Simulation summary

Calculations on the gas-phase ion-pair formation e⁻ + WO2H(OiPr) → W(O)H(OiPr)⁺ + O⁻ + e⁻ with ωB97M-V//ωB97X-D3(BJ) (remark: not checked against measurements) yield a 0 K thermochemical limit for the reaction of 13.44 eV.
With rev-vdW-DF2//r2SCAN+rVV10, we obtain for the etch step *TiF2 + *F → TiF3(g) (the Ti is an adatom, and takes F from the terrace) on Ti(0001) + 3.4 F nm⁻² (terrace) (1.19 nm² slab cell) (remark: not checked against measurements; a higher saddle may lie on the way; its electronic state is in doubt; r2SCAN+rVV10's magnetism here may be an artefact; the saddle may be that of another motion) an activation energy of 0.58 eV and an Ea,reverse relative to an intermediate of 0.43 eV.
With transition-state theory on r2SCAN+rVV10, we obtain for one Kr atom in a-SiC:H with 42 at.% H (modeled as Si₄₀C₄₄H₆₀) (diffusion bottleneck in one simulation cell, ring of 9 Si + 9 C, center 1.42 Å from the nearest unperturbed host atom, closest contact d(Kr–H) = 2.16 Å) (remark: not checked against measurements; the glass is a bond-switching model; uncertain by an order of magnitude or more; a real film may be far more permeable) a log10(P in mol/m/s/Pa) for the given cell, dilute-gas regime, 25 °C of -61.9, a log10(P in mol/m/s/Pa) for the given cell, dilute-gas regime, 200 °C of -44.3 and a log10(P in mol/m/s/Pa) for the given cell, dilute-gas regime, 400 °C of -35.4.
Calculations on H₃O⁺-assisted cleavage of the Ge–O bond by HF in water for the Ge(OH)₃-OGe(OH)₃ cluster model of GeO₂ (extra explicit H2O: 3, etchant: 1 mol/L, preassociated, mechanism: associative) with PBE0-D3(BJ)/SMD//B3LYP-D4 (remark: this method missed its lab check; the change with temperature is unreliable) yield a log10 of the pseudo-first-order Eyring rate constant per bond in s⁻¹ at 80 °C and 1 mol/L preassociated etchant of 6.1.
With r2SCAN, we obtain for the (325̄2) TB in WC-type TaN (remark: not checked against measurements) an ideal work of separation referenced to relaxed pristine surfaces of 4.12 J m⁻² and a single-crystal cleavage work parallel to the boundary planes of 6.97 J m⁻².
With B3LYP-D4/C-PCM, we obtain for Si–O bond cleavage in Si(OH)₃-OSiH₃ (SiO₂ cluster model) by HO₂⁻ in aqueous solution with the anion's O–O bond left intact (3 additional explicit water molecules, 1 M etchant, associative mechanism) (remark: this method missed its lab check) a Gibbs free energy increase at 25 °C between the two points that define the ωB97M-V barrier of 79.3 kJ/mol.
Calculations on Pca2₁ HfO₂ with 3.12% Gd on cation sites and 1.56% F on anion sites (stress-free cell, one SQS of composition Hf₃₁GdO₆₃F, uniform +P to -P reversal, polar ↔ spacer layers) with r2SCAN (remark: the same calculation in r2SCAN+rVV10 missed its lab check; another path to the same state is lower; real films switch at far lower fields) yield an ideal coercive field from the steepest point of the switching energy profile, forward of 16.9 MV/cm and an intrinsic coercive field from the maximum slope of the switching path, backward of 13.8 MV/cm.
Calculations on wurtzite GaN alloyed with Mg and Ta at 16.7% and 8.33% of the cation sites, respectively (zero pressure, one Ga₃₆Mg₈Ta₄N₄₈ SQS) with LDA (remark: not checked against measurements) yield an open-circuit LA velocity along c, vL^D of 7.25 km/s.